[EAM (force field)] tetragonal PtMoTi2 in P4/mmm, tetragonal (remark: without LO-TO splitting): ω_max(Γ) = 235 1/cm
[Stillinger-Weber (force field)] Hg2Cd3Se4Te in Imm2 (remark: without LO-TO splitting): ω_max(Γ) = 253 1/cm
[SevenNet-0 (machine-learned potential)] hexagonal Hg3Pt2Y3 in P-62m, hexagonal (remark: without LO-TO splitting): ω_max(Γ) = 157 1/cm
[rVV10] triclinic C28H14Cl2N4 in P-1, triclinic, +1.5% biaxial strain in the (001) plane (remark: without LO-TO splitting): ω_max(Γ) = 3120 1/cm